Simulation summary

formula  symmetry  case  theory  D(E) averaged from about 0.4 eV below to about 0.4 eV above E_F [states/eV per atom]
CrAl  P4/nmm  neutral Al vacancy, 32-atom cell  LAK  0.566